Within DFT-r2SCAN, H at a Σ = 5 (001) twist boundary in fcc Rh (most stable interstitial segregation site, A = 0.72 nm² per solute atom) (remark: this method missed its lab check) is found to have an E_seg vs. interstitial solute in bulk Rh (E_seg < 0: segregation favored) of -0.28 eV.